With r2SCAN meta-GGA, we obtain for Hf2S (space group P63/mmc) a mean linear thermal expansion (100 K) of 4.2 ppm/K, a mean linear thermal expansion (200 K) of 6.2 ppm/K, a mean linear thermal expansion (300 K) of 6.8 ppm/K, a mean linear thermal expansion (400 K) of 7.0 ppm/K, a mean linear thermal expansion (500 K) of 7.1 ppm/K and a mean linear thermal expansion (700 K) of 7.3 ppm/K.